Simulation summary

the gas-phase reaction SnF4(NCMe) → SnF4 + MeCN, NCMe: acetonitrile by a collision-limit estimate on ωB97M-V//PBE0-D3(BJ) (remark: not checked against measurements) -> log10 k∞ (s⁻¹), upper bound, 200 °C 9.0, log10 k∞ (s⁻¹), upper bound, 300 °C 10.4, log10 k∞ (s⁻¹), upper bound, 400 °C 11.4
4H-SiC, chlorine interstitial by r2SCAN with HSE06 band edges (remark: a lower state may be missing; a charge may not be stable) -> no-phonon line energy for hole trapping by the defect in charge state -1 2.99 eV, reorganisation energy λ for hole capture by a centre of charge -1 0.43 eV, average vibrational quantum for hole capture by a center of charge -1 81 meV, lower bound to the Huang-Rhys S factor for hole capture at a centre in charge state -1 5.3, ΔEb (classical, nonradiative hole capture, q = -1) 3.83 eV, PL FWHM (300 K, hole capture, initial charge -1) 0.46 eV
NH2/NH-terminated amorphous Si3N4 (4.3 NH2/nm², 4.3 NH/nm²), reaction N-H* + Si3H8 → N-SiH2(SiH3)* + SiH4, 1.16 nm² slab cell, gas phase at 10 Pa by transition-state theory on r2SCAN+rVV10 (remark: this method missed its lab check on sticking probabilities; its edge-sharing tetrahedra may be unusually reactive; one patch of a glass that a learned potential made; other bonds change too; the saddle may be that of another motion; the slab has a lower form) -> log10 of the net rate per site in s⁻¹ at 150 °C, ignoring competing reactions -8.5, log10 of the net rate per site in s⁻¹ at 250 °C, ignoring competing reactions -7.0, log10 of the net rate per site in s⁻¹ at 350 °C, ignoring competing reactions -5.9, log10 of the net rate per site in s⁻¹ at 450 °C, ignoring competing reactions -5.1
c-In2O3, oxygen interstitial, charge -1, spin 1/2, about C1 symmetry, nucleus: O with 4 In at 2.14 to 2.21 Å, 2.67 Å from the atom with the most spin by hybrid DFT (HSE06) (remark: this charge is never the stable one) -> net p-electron spin within the atom's projector augmented-wave sphere 0.039 electrons
amorphous InGaZnO4 of low density (5.53 g/cm³), Zn atom (bonded to 3 O at 1.88 to 2.00 Å), defect-free, quenched sample 5 by HSE06 on r2SCAN geometries (remark: such values missed their lab check; a learned potential made the glass) -> C_Q(⁶⁷Zn) 49.0 MHz
gas-phase dissociative electron attachment e⁻ + MoCpH2 → MoH2⁻ + Cp by CCSD(T)//ωB97X-D3(BJ) (remark: not checked against measurements) -> thermodynamic threshold energy at 0 K 2.52 eV
wurtzite AlN in P63mc, As on N's site, charge +3, spin 1/2, about C1 symmetry, nucleus: Al with 4 N at 1.86 to 1.91 Å, 4.97 Å from the atom with the most spin by r2SCAN on HSE06 geometries (remark: the sign means little, as η is near 1) -> ²⁷Al CQ -3.71 MHz
elementary step *C2H4 → 2 *CH2 on the Ru/Si-terminated (110) facet of CsCl-structured RuSi by rev-vdW-DF2 (remark: not checked against measurements) -> surface reaction energy ΔE, each adsorbate in its own cell 1.16 eV
F_O defect in a-In-Ga-O (In/Ga = 1/5), O site, first coordination shell in the undefected structure: 2 Ga (1.85, 1.86 Å) + 1 In (2.18 Å) by HISS (remark: a learned potential made the glass; not checked against measurements; one site in one model) -> (+1/-1) level's depth below the conduction band minimum -0.10 eV
an isolated pair of neutral Cr and Rb atoms, lowest electronic state found, head-on collision, by centre-of-mass energy by scalar-relativistic Hartree-Fock (remark: not checked against measurements) -> minimum approach distance at an energy of 1 eV 2.624 Å, minimum approach distance at an energy of 3 eV 2.147 Å, minimum approach distance at an energy of 10 eV 1.718 Å, minimum approach distance at an energy of 30 eV 1.388 Å, minimum approach distance at an energy of 100 eV 1.065 Å, minimum approach distance at an energy of 300 eV 0.813 Å
Mo(OH)Cl4* → MoOCl4* + H* on Mo(111) by harmonic transition-state theory on r2SCAN+rVV10//rev-vdW-DF2 (remark: the same calculation in rev-vdW-DF2 missed its lab check on barriers; only an estimate, as no saddle converged; a reactant or product has no intact minimum; further bonds break past the saddle) -> log10(kf/s⁻¹) at 200 °C -1.0, log10(kf/s⁻¹) at 300 °C 1.4, log10(kf/s⁻¹) at 400 °C 3.1
2×1-reconstructed, hydrogen-passivated silicon (001) surface under −1.5% epitaxial strain, neutral Sb atom on Si's site, calculated in a cell of 2.29 square nanometers by r2SCAN+rVV10 (remark: its k-points omit Γ, so the gap may be too wide) -> highest occupied level of the slab (with Sb in the top atomic layer, without that site's H, relative to vacuum) -5.02 eV, lowest unoccupied level of the slab (with Sb in the top atomic layer, without that site's H, relative to vacuum) -3.73 eV